DFT results

r2SCAN+SOC gives Zr2Mo2SiGe (space group P21/m) (remark: doubtful: it includes the strain energy of another functional's geometry) an energy of mixing ΔE_mix (reference states: ZrMoSi and ZrMoGe, both in space group Pnma) of -1.057 meV/atom.